formula & case & functional & remark & isotropic C$\bar{1}$3 hyperfine coupling of the atom with the largest spin density, charge state 0 [MHz] \\
\hline
C_Si–H complex near the interface between SiO$_{2}$ and the polar faces of 4H-SiC & 3.8 Å into the 4H-SiC from interface 2, the C face, (000-1), of 4H-SiC against SiO2 & hybrid DFT (HSE06) & one site in one model; the passivant doesn't stay bonded at the defect; this method missed its lab check & 104.3 \\